Computed values

When the reaction SiH3CH3(g) → SiH2CH3* + H* (dissociative adsorption) at two bonded surface atoms (bare Ge and bare Ge) on Si(110) surface with its remaining dangling bonds terminated by H (1.25 nm² simulation cell) is calculated with transition-state theory on rev-vdW-DF2//r²SCAN+rVV10 (remark: r2SCAN+rVV10 missed its lab check on barriers), the lg(k/s⁻¹), adsorbed state → TS, at 800 °C is 8.3 and the lg(k/s⁻¹), adsorbed state → TS, at 1000 °C is 8.9.